With optB88-vdW, we obtain for the (110) facet of AgCaLaY (P4mm, #99) (film thickness 12.8 Å) a density of electronic states g(E) within roughly 0.2 eV on either side of the Fermi level of 1.135 states/eV per atom.
With mBEEF, we obtain for a (10-10) film of Ti2Ge (about 12 Å thick) a theoretical bandgap energy of 0.00 eV.
With GGA-PBEsol, we obtain for a neutral iridium vacancy (13-fold site) in BIr<sub>6</sub>Ti<sub>2</sub> (P4/mmm, #123) (calculated in a cell of 36 atoms) a density of electronic states g(E) within roughly 0.4 eV on either side of the Fermi level of 0.406 states/eV per atom.
With GGA-PBEsol, we obtain for copper on the zinc site in Pd<sub>5</sub>SiZn<sub>2</sub> (Pbam, #55) (1/8 substitution) a substitutional energy of 0.89 eV.